Calculated properties

Compound & Symmetry & System & Theory & Remark & Result \\
\hline
orthorhombic Ag3Au3Sn2 & Pmm2 & 1 + 1 superlattice & LAK & doubtful: it includes the strain energy of another functional's geometry & formation enthalpy 0.09 eV/atom \\
MgZnC3 & P2/c & 2 + 2 superlattice & PET-OMat-S (machine-learned potential) & - & cell volume per atom 12.6 Å3/atom \\
orthorhombic Sc8FeRuCo2 & P21212 & 2 + 2 superlattice & PBEsol & - & cell volume per atom 18.2 Å3/atom \\
orthorhombic LaPtGe2 & Cmcm & - & r2SCAN & - & cell volume per atom 21.2 Å3/atom \\
cubic WRe4Al & F-43m & - & HISS+SOC & - & density of states within about 0.4 eV of the Fermi energy 0.601 states/eV per atom \\
trigonal Hg3ZnSeSTe2 & P3m1 & 2 + 2 superlattice & r2SCAN & - & 589 nm reflectivity 29.33 %; index of refraction at 589 nm 3.237; optical constant k at λ = 589 nm 0.609; index of refraction at 193 nm 1.841; optical constant k at λ = 193 nm 1.980 \\
SrCaGe2O6 & Pmma & 2 + 2 superlattice & HLE17 & doubtful & harmonic average of the effective mass of holes over crystal directions 1.125 m0 \\
rhombohedral Zr2V3W & R-3m & - & PET-OMat-S (machine-learned potential) & - & formation enthalpy -0.03 eV/atom \\
BaSrMg2Co2Ga4 & P4/mmm & 1 + 1 superlattice & MACE-MPA-0 (machine-learned potential) & - & bulk modulus B 56 GPa \\
orthorhombic Mg4TiIn & Amm2 & - & PBEsol & - & formation enthalpy 0.07 eV/atom \\
triclinic YScTi4Co2 & P-1 & 2 + 2 superlattice & r2SCAN & - & formation enthalpy -0.09 eV/atom \\
Cu2SnSb & P-6m2 & - & PBEsol & - & cell volume per atom 18.6 Å3/atom \\
trigonal Ga4TeSeS2 & P3m1 & 2 + 2 superlattice & optPBE-vdW & - & conduction-band effective mass 0.17 m0 \\
orthorhombic Pd5Ru & Cmmm & - & r2SCAN & - & density of states within about 0.4 eV of the Fermi energy 1.486 states/eV per atom \\
orthorhombic Ti4CdAu & Pmmn & 2 + 2 superlattice & mBEEF & doubtful: it includes the strain energy of another functional's geometry & formation enthalpy -0.26 eV/atom \\
monoclinic Y2Co3RuSi2Ge2 & Pm & 2 + 2 superlattice & PBEsol & doubtful & magnetic moment 0.04 μB per atom \\